Calculated properties

At the r2SCAN+rVV10 level, ferroelectric orthorhombic (Pca2_1) Hf$_{0.5}$Zr$_{0.5}$O$_{2}$ with 1.56% uncompensated oxygen vacancies (per O site) ((001) film at +2% biaxial strain, one quasi-random Hf16Zr16O63 cell) shows a mean bond length of Hf of 2.145 Å.
According to r2SCAN+rVV10, (La, Li) co-doped SrHfO$_{3}$ perovskite (1 La and 1 Li on Sr sites per 8 f.u.) (lowest arrangement found, stress-free, space group Pm) (remark: not checked against measurements) has a mean bond length of Hf of 2.078 Å, a shortest bond of Hf of 2.037 Å, an effective coordination number of Hf of 6, a largest displacement of Hf from its ideal site of 0.08 Å and a largest displacement of O from its ideal site of 0.52 Å.
According to r2SCAN+rVV10, the 180° domain wall on (010) in polar orthorhombic (Pca21) Hf$_{0.944}$La$_{0.028}$Ta$_{0.028}$O$_{2}$ (with the tetragonal pattern kept and the polar layers in register, one random arrangement of 216 sites) has a mean bond length of Hf (inside a domain) of 2.147 Å, a mean bond length of La (inside a domain) of 2.381 Å, a mean bond length of Ta (inside a domain) of 2.068 Å and a mean bond length of Hf (at the wall) of 2.128 Å.